| Crystal | Symmetry | Method | Computed bandgap [eV] |
|---|---|---|---|
| In2GeSiO7 | Cm | HSEsol | 4.15 |